Computed values

the gas-phase reaction GeCl2(py) → GeCl2 + pyridine, py: pyridine by a collision-limit estimate on PBE0-D3(BJ) (remark: not checked against measurements) → log₁₀ of the upper-bound high-pressure-limit rate coefficient in s⁻¹ at 200 °C 7.5, log₁₀ of the upper-bound high-pressure-limit rate coefficient in s⁻¹ at 300 °C 9.3, log₁₀ of the upper-bound high-pressure-limit rate coefficient in s⁻¹ at 400 °C 10.7
amorphous HfO2 with 6.7 OH per nm², reaction OH* + Hacac → acac* + H2O (Hacac = acetylacetone (enol)), 1.19 nm² cell, gas at 10 Pa by transition-state theory on ωB97M-V//r2SCAN+rVV10 (remark: r2SCAN+rVV10 missed its lab check on sticking probabilities; one patch of a glass that a learned potential made) → Arrhenius activation energy of the surface reaction starting from the adsorbed state at 250 °C 0.46 eV, log10(k/s⁻¹) from the adsorbed state at 250 °C 8.4, base-10 logarithm of the reverse rate coefficient in s⁻¹ at 250 °C 9.3, log10 of the reactive sticking coefficient at 250 °C 0.0
amorphous Ga-Zn oxide (Ga:Zn = 1:2), Zn atom (bonded to 4 O; to 5 O without the defect; 2.04 Å from the defect) at an O vacancy holding one H (charge -1; as H on metal; the missing O was bonded to 1 Ga and 3 Zn; nearest metals Zn at 1.5 Å, Zn at 1.6 Å, Zn at 1.8 Å, Zn at 2.0 Å and Zn at 3.3 Å) by DFT-r2SCAN (remark: not checked against measurements; a learned potential made the glass; metals trap two of the electrons, and in HSE06 such forms are almost never as stable as charge +1; without the cell's charged background, about 0.2 eV higher per unit of positive charge; with the core hole its sign may differ) → initial-state Zn 1s core-level binding energy shift relative to the Zn average in the defect-free film 0.23 eV, initial-state ΔBE(Zn 1s) vs. the same atom without the defect 0.76 eV
layer of O adatoms on the Mo/N-terminated β-Mo$_{2}$N(001) surface, surface cell area 1.08 nm² by rev-vdW-DF2 (remark: the surface itself rearranges; at best metastable in rev-vdW-DF2; the program warned about an electronic state; may be far too high, as forms that rebuild the surface were set aside) → work function Φ at 17.6 nm⁻² 6.84 eV, average Bader charge per adsorbate at a coverage of 17.6 nm⁻² -0.84 e
second transition structure in the reaction where the H$_{2}$F$_{3}$⁻ anion cleaves the Si–N bond of Si(NH$_{2}$)$_{2}$(OH)–NHSiH$_{3}$ (a molecular model of silicon nitride) in water, 3 further explicit waters, etchant at 1 mol/L, associative path; at this point: 2 H transfers by B3LYP-D4/C-PCM → length of the Si–N bond to the leaving group 1.732 Å, magnitude of the unstable-mode frequency 430 cm⁻¹
polar orthorhombic (Pca21) ZrO$_{2}$ with Y on 6.25% of the cation sites and Ta on 6.25% of the cation sites, (001) film with ε$_{xx}$ = ε$_{yy}$ = 0% in the film plane, one Zr$_{28}$Y$_{2}$Ta$_{2}$O$_{64}$ SQS supercell, all polar units switched together via the tetragonal phase by HSE06 on r2SCAN+rVV10 geometries → theoretical E$_{g}$ (at the transition state) 5.5 eV
Zr(NMe2)4 adsorbed on Si(111), with one H on each top Si atom, coverage 0.87 per nm², intact by r2SCAN+rVV10 → surface distortion energy 0.03 eV, adsorbate contribution to the deformation energy 0.03 eV, adsorbate-surface interaction energy relative to the deformed fragments -0.63 eV, change in nonlocal dispersion energy on adsorption -0.52 eV
amorphous SiO2 with 4.1 Si-CH3 per nm², F atom (bonded to C of the surface) of reacted F2 (split into F (on Si) and CH3F (with CH3 from the slab, with no bond to the surface)), coverage 0.69 per nm² by HSE06 ΔSCF on r2SCAN+rVV10 geometries (remark: not checked against measurements; one small patch, and a learned potential made the glass; other products may be lower) → BE(F 1s) − BE(F 1s, F bonded to F in F$_{2}$ gas) -5.76 eV
outward N diffusion at Ru(0001), initial state: most stable site 2.15–4.3 Å deep, final state: most stable subsurface site down to 2.15 Å, moving atom: the most weakly adsorbed of 3 N per cell (5.2 nm⁻²), others remain adsorbed by BEEF-vdW + harmonic transition-state theory on rescaled rev-vdW-DF2 geometries and vibrations (remark: not checked against measurements) → log₁₀[k(200 °C)/s⁻¹] -0.4, log₁₀[k(300 °C)/s⁻¹] 1.9, log₁₀[k(400 °C)/s⁻¹] 3.5
CH$_{2}$CHC(O)CHCCHC/Ni(111) adsorption system by rev-vdW-DF2 → q$_{ads}$ (Bader) -1.32 e, work function shift on adsorption at 1 adsorbate per 0.85 nm² -0.69 eV, largest harmonic frequency of the adsorbed species 3042 cm⁻¹
*AlBrCl → *AlBr + *Cl on the Al/Sc-terminated Al$_{3}$Sc(111) facet by rev-vdW-DF2 (remark: this method missed its lab check) → E$_{a}$ from the adsorbed reactant 0.20 eV
Si0.5Ge0.5(100)-(2×1), with one H on each dimer atom, after adsorbing 1.6 O per nm², removal of one surface atom as GeO(g), 1.23 nm² cell by RPBE//r2SCAN+rVV10 (remark: not checked against measurements; a rebuilt layer, which a real surface needn't reach; an upper bound; one random arrangement of the alloy) → removal energy of the most easily removed site found, with surface species providing any ligands 3.72 eV
one Ru atom on free-standing monolayer 1T-HfS2 with one S vacancy in the upper face by RPBE on r2SCAN+rVV10 geometries (remark: the same calculation in r2SCAN+rVV10 missed its lab check; may not be converged) → E$_{bind}$ at the most favourable binding site, free-atom reference, positive when bound 4.75 eV, energy at the top of the pass-through barrier, relative to the atom far from the sheet -2.67 eV, energy at the most stable site relative to an adatom on the pristine sheet -0.78 eV, ΔE$_{TS}$ for passing through the sheet (ref. adatom on pristine sheet) 1.30 eV
Pb (metallic lead) (Fm$\bar{3}$m), [011]-oriented step edge on the (100) face, no reconstruction, monolayer-high, from the (9 $\bar{1}$ 1) vicinal surface with 15.7 Å wide terraces by LDA on rescaled PBEsol geometries (remark: the same calculation in r2SCAN+rVV10 missed its lab check; not converged with the slab's thickness or the k-mesh) → step formation energy E$_{step}$ per unit cell along the step 70 meV, E$_{step}$ per unit length 20.2 meV/Å
a-InGaZnO$_{4}$ model prepared by cooling at 270 K/ps, O atom (bonded to 2 In and 2 Ga; to 2 In and 1 Ga without the defect; 2.66 Å from the defect) at an O vacancy holding one H (charge -1; as H on metal; the missing O was bonded to 2 In, 1 Ga and 1 Zn; nearest metals In at 1.9 Å, Ga at 1.9 Å, Zn at 2.0 Å, In at 2.7 Å and Ga at 3.6 Å) by DFT-r2SCAN (remark: such values missed their lab check; a learned potential made the glass; it may ionize in a larger cell; metals trap two of the electrons, and in HSE06 such forms are almost never as stable as charge +1) → electric quadrupole coupling constant C_Q of the O-17 nucleus -2.27 MHz, electric field gradient asymmetry parameter 0.78
AlF$_{3}$ in the amorphous phase, reaction Al(CH3)2* + F* → Al vacancy + AlF(CH3)2(g) at a top Al atom (originally bonded to 5 F), 1.39 nm² surface cell by HSE06-D3(BJ)//r2SCAN+rVV10 (remark: not checked against measurements; a state may be metastable; one site of one small amorphous model) → desorption energy of the volatile etch product 2.81 eV
fourth transition state in the aqueous cleavage of the Ti-O bond of Ti(OH)2F-OTi(OH)3 (a cluster model of TiO2) by H2O2 (keeping its O-O bond), 3 further explicit waters, etchant at 1 mol/L, a path on which the metal first binds the new group; at this point: H transfer by ωB97M-V/SMD//B3LYP-D4 → WBI(Ti–O_leaving) 0.70, net atomic charge of the titanium centre from intrinsic atomic orbitals 1.51 e, q$_{IAO}$(leaving O) -0.80 e
amorphous indium-gallium oxide (1:1 In:Ga), In atom (bonded to 5 O; 3.51 Å from the defect) at interstitial H (charge -1; as H on metal; nearest metals In at 1.7 Å, In at 2.0 Å, Ga at 3.2 Å, Ga at 3.5 Å and In at 3.5 Å) by DFT-r2SCAN (remark: not checked against measurements; a learned potential made the glass; usually not the lowest form at this charge; includes a lasting rearrangement of the glass; without the cell's charged background, about 0.2 eV higher per unit of positive charge; with the core hole its sign may differ) → initial-state In 1s core-level binding energy shift relative to the In average in the defect-free film -0.31 eV, initial-state ΔBE(In 1s) vs. the same atom without the defect 0.03 eV
interstitial O in amorphous In-Zn oxide (In:Zn = 1:5), at a site where it rests at charge 0 as a peroxide ion, with O bonded to Zn at 2.05 Å, In at 2.39 Å, and O bonded to Zn at 2.03 Å, Zn at 2.22 Å, Fermi level at the conduction band minimum, against ½O2 by DD-PBE0 (remark: a learned potential made the glass; not checked against measurements, and a related check on crystals missed; a single hole may be bound too weakly; one site in one model) → E$_{f}$ (q = -1) 0.24 eV
NiSi (Pnma), jump of one host Ni atom into a neighboring Ni vacancy, 2.64 Å jump with fractional vector -0.5, 0, 0.12 by DFT-PBEsol (remark: not checked against measurements) → migration barrier 2.51 eV
short-circuited Pt(001)/PbTiO$_{3}$(001)/Pt(001) capacitor with a tetragonal P4mm film, 17 cation planes thick, ending in TiO2, fcc Pt strained to fit the film, abrupt single-domain model, with Zr in place of all the outermost cations at its top interface, polarized away from the top interface by r2SCAN+rVV10 (remark: not checked against measurements) → polarisation along the film normal at mid-thickness as a proportion of its bulk value 101 %
galena (lead sulphide), Ta interstitial by DD-RSH-CAM + a hydrogenic model with r2SCAN's band mass (remark: a lower state may be missing; spin-orbit coupling matters here, and is left out; less sure for a partly filled d or f shell; this method missed its lab check) → (4+/3+) level relative to the valence band maximum 0.57 eV, (4+/3+) level's depth below the conduction band minimum 0.02 eV, (3+/2+) level relative to the valence band maximum 0.59 eV, (3+/2+) level's depth below the conduction band minimum 0.00 eV, (2+/+) level relative to the valence band maximum 0.59 eV, (2+/+) level's depth below the conduction band minimum 0.00 eV
free-standing (101) slab of tetragonal (P42/nmc) Hf$_{0.5}$Zr$_{0.5}$O$_{2}$ with 6 cation layers, indexed on a 3.6 × 3.6 × 5.2 Å cell, Hf and Zr in alternate planes, bare, doped with 1 Ge for Hf per 45 Å² cell, dopants in the middle layers by one-shot HSE06 on r2SCAN+rVV10 orbitals and geometries (remark: not checked against measurements; the k-mesh can miss a band edge) → surface ionization potential on the side where the vacuum level lies higher 7.92 eV, ionisation energy I measured to the lower of the slab's two vacuum levels 7.87 eV, E$_{vac}$ − E$_{CBM}$ at the surface with the higher vacuum level 2.56 eV, electron affinity of the surface with the lower vacuum level 2.50 eV, theoretical E$_{g}$ (counting any surface states) 5.4 eV
polar orthorhombic (Pca21) Hf0.5Zr0.5O2 with Fe on 12.5% of the cation sites and compensating vacancies on 3.12% of the O sites, stress-free, one quasi-random Hf14Zr14Fe4O62 cell, uniform polarization reversal through the tetragonal structure by r2SCAN+rVV10 → V‡ per cation site 33.33 Å3, theoretical E$_{g}$ (at the transition state) 1.9 eV
CuAu-ordered Ga$_{0.5}$Al$_{0.5}$As (P$\bar{4}$m2), B substitutional on As, ordered alloy by DD-RSH-CAM (remark: may be too deep) → acceptor ionization energy (0/-) 0.37 eV, (0/-) level's depth below the conduction band minimum 1.67 eV, (-/2-) level relative to the valence band maximum 0.66 eV, (-/2-) level's depth below the conduction band minimum 1.37 eV
gaseous GaCpMe⁻, singlet, rearranged, anion of: (cyclopentadienyl)(methyl)gallium by ωB97X-D3(BJ) → q$_{Hirshfeld}$(Ga) 0.02 e
H-covered 4H-SiC(0001) with one adatom bound to each topmost Si, etch step (*C)3SiH + HF(g) + HF(g) → (*C)3SiF + HF(g) + H2(g) (HF replacing H, with a second HF as the proton's relay), 0.98 nm² surface cell by transition-state theory on HSE06-D3(BJ)//r2SCAN+rVV10 with a ωB97M-V cluster correction (remark: r2SCAN+rVV10 missed its lab check on barriers; on the hexagonally stacked one of this polytype's two terraces) → base-10 logarithm of the first-order rate constant in s⁻¹ for reaction of the adsorbed reactant at 25 °C -17.0, base-10 logarithm of the first-order rate constant in s⁻¹ for reaction of the adsorbed reactant at 250 °C -5.2, base-10 logarithm of the first-order rate constant in s⁻¹ for reaction of the adsorbed reactant at 600 °C 0.9
a free-standing (10-10) film of 6 cation layers cut from wurtzite (P63mc) AlN, 3×2 cell, bare by r2SCAN+rVV10 (remark: not checked against measurements) → avg. bond length of surface N (CN = 3) 1.80 Å, average Bader charge on surface N atoms bonded to 3 cations -2.33 e, avg. bond length of surface N (CN = 4) 1.88 Å, average Bader charge on surface N atoms bonded to 4 cations -2.43 e
gaseous MoCl4(PMe3), name: tetrachloro(trimethylphosphine)molybdenum by binary-encounter-Bethe (BEB) theory on Hartree-Fock orbitals with an ωB97M-V threshold (remark: not checked against measurements; Hartree-Fock's electronic state may differ from DFT's) → total cross section for ionization by electron impact at 70 eV 27.9 Å², total cross section for ionization by electron impact at 100 eV 27.0 Å², total cross section for ionization by electron impact at 200 eV 21.1 Å², total cross section for ionization by electron impact at 500 eV 12.2 Å², total cross section for ionization by electron impact at 1000 eV 7.38 Å²
oxidative addition RhCl(PF₃)(g) + NH₃(g) → RhH(NH₂)Cl(PF₃)(g) by ωB97X-D3(BJ) (remark: a species has a lower, rearranged form) → 298 K reaction entropy at 1 bar -152.8 J/(mol K), ΔZPVE from reactants to products 2.4 kJ/mol
C54 TiSi$_{2}$ with Cl substituted on Ti sites at the (131) twin boundary, area per solute 0.73 nm², axis convention a < b < c by DFT-PBEsol (remark: not checked against measurements; the solute relaxes over 1 Å off that site) → impurity segregation energy at the most favourable site with respect to a substitutional lattice site in bulk TiSi$_{2}$ (negative = exothermic) -1.23 eV
amorphous In-Ga-Zn oxide (In:Ga:Zn = 5:1:3), Zn atom (bonded to 4 O at 1.94 to 2.03 Å), defect-free, quenched sample 3 by r2SCAN with semicore states (remark: such values missed their lab check; a learned potential made the glass) → nuclear quadrupole coupling constant C_Q of ⁶⁷Zn 21.2 MHz